Calculated properties

Q: What does r2SCAN on HSE06 geometries give for Pt on Si's site next to interstitial Li in diamond cubic Si (Fd-3m) (charge 0, spin 1/2, about C1 symmetry, nucleus: Pt with 4 Si at 2.34 to 2.36 Å and 1 Li at 2.50 Å, part of the defect and with the most spin) (remark: the ground state is unsure)?
A: The site spin magnetisation (Voronoi-cell integration) is 0.220 electrons.

Task: estimate the HSE06 ΔSCF result for an Al atom (bonded to 5 O at 1.80 to 1.98 Å; 2.0 Å from the defect's centre; at the interface) at an O vacancy (charge +2; 0.1 Å into the amorphous Al2O3 from the interface) in a stack of amorphous Al2O3 on amorphous InGaZn4O7 (remark: atoms' shifts narrowly missed their lab check; one small model of the interface; includes a wider rearrangement of the stack; the frozen core made Al's shifts 12% off in test molecules).
Answer: Al 2p BE shift (reference: mean peak position inside the amorphous Al2O3, defect absent) 1.06 eV

Task: estimate the RPBE//rev-vdW-DF2 result for the reaction NiH(tmeda)Cl* → Ni(tmeda)Cl* + H* on Ni(111) (tmeda: tetramethylethylenediamine) (remark: this method puts whole depositions too far uphill).
Answer: reaction energy with each species adsorbed separately -0.04 eV

Q: What does r2SCAN on HSE06 geometries give for Be on C's site next to Mg on C's site in C (Fd-3m) (charge 0, spin 1, about C3v symmetry, nucleus: C with 4 C at 1.54 to 1.55 Å, 2.52 Å from the atom with the most spin, mean of 3 alike)?
A: The site spin magnetisation (Voronoi-cell integration) is 0.011 electrons.

Q: What does rev-vdW-DF2 give for Al(CH3)2 adsorbed on the (100) facet of NiAl with Al as the terminating layer?
A: The shortest Al_ads–Al_surf distance is 2.73 Å, the d_min(C–Al), adsorbate C to surface Al is 2.13 Å, the maximum Al-C bond length within the adsorbate is 2.28 Å and the maximum C-H bond length within the adsorbate is 1.11 Å.

Task: estimate the HSE06 ΔSCF on r2SCAN geometries result for an O atom (neighbours Ga at 1.82 Å (which has 5 O), Zn at 1.91 Å (4 O), Zn at 1.93 Å (5 O)) in amorphous phase of In-Ga-Zn-O with 3:2:1 cation stoichiometry (pristine, quenched model 4) (remark: not checked against measurements; a learned potential made the glass).
Answer: O 1s core-level shift (CLS) from the mean O binding energy in the pristine film -0.13 eV

Task: estimate the r²SCAN result for S_Zn in zinc-blende ZnS (total magnetization (μB): 1 for q = +1, 0 for q = 0) (remark: the carrier changes its orbital on the way; one vibration describes it poorly; from an extrapolated curve; such barriers missed their lab check, and real ones can be far lower).
Answer: classical barrier for hole capture at charge state 0 (configuration-coordinate diagram) 0.03 eV and hole capture barrier from Marcus theory (initial charge state 0) 0.03 eV

Q: What does r2SCAN+rVV10//rev-vdW-DF2 give for TiI4 adsorbed on the CH3-precovered Al-terminated Al3Ti(110) surface (7.1 CH3/nm²) (slab area 1.4 × 10⁻¹⁴ cm² per cell) (remark: the layer has a lower arrangement that the search missed; the search may have missed a lower arrangement of the layer; the layer is metastable; a rough estimate, and no saddle; the path's top lies elsewhere)?
A: The energy for the molecule to squeeze through the adlayer, with the gas-phase molecule as zero is 0.96 eV.

Q: What does HSE give for a Si vacancy near the Al2O3/4H-SiC(0001) interface (distance 3.3 Å into the 4H-SiC layer from interface 1, 4H-SiC Si-face (0001) / Al2O3, site with 4 bonds to C) (remark: one site in one model)?
A: The net spin polarization N↑ − N↓ in charge state -1 is 3 μB, the closest C–C distance across the vacancy at charge -1 is 3.30 Å and the highest Hirshfeld atomic spin density, on C, q = -1 is 0.52 μB.

Task: estimate the HSE06 (relaxed in HSE06) result for H_i defect in amorphous Sn-Zn oxide, cation ratio Sn:Zn = 1:2 (simulation cell of 154 atoms, sample ID 4) (remark: a learned potential made the glass; not checked against measurements; the RPA puts such levels lower in energy).
Answer: (+1/-1) transition level below the conduction band minimum (most stable site for each charge state, hydride only for charge -1) -0.91 eV and defect level +1/-1 below E_C (positive = below the CBM), with each charge state at its minimum-energy site -0.60 eV

Q: What does ωB97M-V/SMD//B3LYP-D4 give for the reaction in which HF2⁻ cleaves the Hf–N bond of HfF3-NH2, a model fragment of an oxidised hafnium nitride surface, in an aqueous medium (1 M etchant, 3 more waters treated explicitly, bond from the metal to the incoming group forms first) (remark: this method missed its lab check; the change with temperature is unreliable; the metal has fewer neighbors than in many solids, so may react far more easily than its film; the metal may hold too few waters; ωB97M-V's barriers on metals are below measured ones)?
A: The Gibbs energy of activation at 80 °C taken as the largest increase from the reactants or any preceding minimum is 46.0 kJ/mol and the log10 of the Eyring rate constant per bond (s⁻¹) at 80 °C and 1 M etchant is 6.1.

Task: estimate the transition-state theory with Eckart tunneling on r2SCAN-D4//ωB97X-D3(BJ) result for the gas-phase ligand exchange Ta((CH3)3CN)(N(CH3)2)3 + SiH2I2 → Ta((CH3)3CN)(N(CH3)2)2I + SiH2IN(CH3)2 (remark: not checked against measurements; a far lower saddle may exist; overstated, as the saddle lies below the reactants).
Answer: log10 rate constant (cm3 molecule-1 s-1, 100 °C, high-P limit) -16.1, log10 rate constant (cm3 molecule-1 s-1, 200 °C, high-P limit) -16.3, log10 rate constant (cm3 molecule-1 s-1, 300 °C, high-P limit) -16.4 and log10 rate constant (cm3 molecule-1 s-1, 400 °C, high-P limit) -16.5

Q: What does r2SCAN on HSE06 geometries give for the Cl_O–Zr_Al pair in sapphire (Al2O3) (charge +1, spin 1/2, about C1 symmetry, nucleus: Zr with 5 O at 2.01 to 2.27 Å and 1 Cl at 2.39 Å, part of the defect and with the most spin) (remark: hardly checked against measurements for such a metal; much of the isotropic part may be the PAW potential's error; the isotropic part is numerically unsure by about 3 MHz; the orbital term is left out, and may be large; the isotropic part lacks core polarization; in a test radical the isotropic part was over 25% off the all-electron value)?
A: The a_iso(⁹¹Zr) is 119 MHz.

Task: estimate the RPBE//r2SCAN+rVV10 result for the etch step XeF2(g) → 2 F (each on 1 Ru) + Xe (near the surface, with no covalent bond to it) (XeF2 breaking its Xe-F bond) on bare RuO2(110) (1.18 nm² cell) (remark: not checked against measurements; its electronic state is in doubt; r2SCAN+rVV10's magnetism here may be an artefact).
Answer: reaction energy from the separated reactants to the product -3.81 eV

Q: What does RPBE//rev-vdW-DF2 give for AlHCl2* on Al/Cu-terminated η2-CuAl(001), Miller indices in the b < c < a setting (remark: the same calculation in rev-vdW-DF2 missed its lab check on binding energies)?
A: The ΔG of adsorption at 200 °C and a pressure of 10 Pa, harmonic adsorbate model is -0.01 eV, the ΔG of adsorption at 300 °C and a pressure of 10 Pa, harmonic adsorbate model is 0.25 eV and the ΔG of adsorption at 400 °C and a pressure of 10 Pa, harmonic adsorbate model is 0.51 eV.

Task: estimate the ωB97M-V//ωB97X-D3(BJ) result for the oxidative addition of Si2H6 at the Rh centre of Rh(Me-amd)(CO)2 in the gas phase to yield Rh(Me-amd)(SiH3)2(CO)2 (Me-amd: N,N'-dimethylacetamidinate) (remark: this method missed its lab check on activation energies).
Answer: activation enthalpy at 298 K relative to the separated reactants on the singlet surface 40.4 kJ/mol